Au3Cd4 (I4/mmm); PBEsol; atomic volume 19 Å³/atom
Yb$_{4}$Sb$_{2}$O (I4/mmm, no. 139); HSE06; atomic volume 25 Å³/atom
Mg$_{4}$PdCu$_{2}$ (R-3m, no. 166); r2SCAN; atomic volume 17 Å³/atom
ZrPd (P4/nmm, no. 129); rev-vdW-DF2; DOS within ~0.2 eV of E$_{F}$ 0.844 states/eV per atom; mean magnitude of the group velocity on the Fermi surface 2.973 10⁵ m/s
Pd$_{4}$In (Imma, no. 74); HSE06; atomic volume 16 Å³/atom
NpI$_{3}$ (P6$_{3}$/m, no. 176); PBEsol (remark: not the ground state); C33 39.08 GPa; C44 26.58 GPa; ν (Hill average) 0.280; longitudinal wave velocity of the polycrystalline aggregate 2.540 km s⁻¹; v$_{t}$ (polycrystal) 1.405 km s⁻¹; Debye temperature from elastic wave velocities 141.5 K
Li$_{2}$InScSSe$_{3}$ (P1, no. 1); HSE06; calculated direct band gap 3.536 eV; hole effective mass (harmonic mean over directions) 1.067 m₀
Sc$_{2}$Pt$_{6}$B (Fm-3m, no. 225); optB88-vdW; DOS within ~0.2 eV of E$_{F}$ 0.716 states/eV per atom
Sc$_{4}$STe$_{5}$ (C2/m, no. 12); PBEsol; formation energy -1.3 eV/atom
Ba$_{3}$SrNb$_{2}$O$_{9}$ (P-3m1, no. 164), uniaxially strained by +1.2% along [11-20]; MS-PBEl (remark: doubtful: the result may have an error that comes from the set-up or the analysis); CBM effective mass 0.89 m₀
KYO$_{2}$ (P6$_{3}$/mmc, no. 194), under 10 GPa pressure; r2SCANh; calculated band gap 5.6 eV
IrTl$_{2}$AsO$_{8}$ (Cmmm, no. 65); r2SCAN; atomic volume 12 Å³/atom
Li2GeF6 (P321); r2SCAN (remark: without LO-TO splitting); ω$_{max}$(Γ) 647 1/cm
Ni$_{2}$AuIn$_{2}$ (P3m1, no. 156), under 16 GPa pressure; r2SCAN; DOS within ~0.2 eV of E$_{F}$ 0.450 states/eV per atom
Rh$_{5}$Fe (P4/mmm, no. 123), under 5 GPa pressure; r2SCAN (remark: not the ground state); net magnetic moment μ 0.5 μ_B/atom
Y$_{2}$Ga$_{2}$Ti$_{2}$N (I4/mmm, no. 139); PET-MAD-S 1.6 (machine-learned potential); formation energy 0.0 eV/atom